DFT results

Formula	Symmetry	System	Theory	Remark	Isotropic part of the ²⁹Si hyperfine tensor [MHz]	²⁹Si anisotropic hyperfine parameter b (with A∥ = a + 2b) [MHz]
Si	-	gold at a substitutional site neighboring carbon at a substitutional site, charge 0, spin 1/2, about Cs symmetry, nucleus: Si with 4 Si at 2.36 Å, 3.87 Å from the atom with the most spin	HSE	the isotropic part lacks core polarization	-14.1	-3.16
β-Si3N4	P63/m	C on N's site next to a vacancy of N, charge -1, spin 1/2, on the N site with 3 Si at a mean 1.73 Å and the N site with 3 Si at a mean 1.74 Å, about Cs symmetry, nucleus: Si with 2 N at 1.77 Å and 1 C at 1.78 Å, 3.0 Å from the atom with the most spin	HSE	the isotropic part lacks core polarization	-255	-13.8
4H-SiC	-	titanium in an interstitial position, 4H polytype, charge 0, spin 1, about Cs symmetry, nucleus: Si with 4 C at 1.80 to 1.98 Å and 1 Ti at 2.20 Å, 2.2 Å from the atom with the most spin	PBEsol on HSE06 geometries	the ground state is unsure; the isotropic part lacks core polarization	6.56	-0.70
alpha-quartz SiO2	-	boron-on-silicon substitution neighboring hydrogen in an interstitial position, charge -1, spin 1/2, about C1 symmetry, nucleus: Si with 4 O at 1.58 to 1.63 Å, 2.37 Å from the atom with the most spin	HSE	this charge is never the stable one; the isotropic part lacks core polarization	6.42	-0.51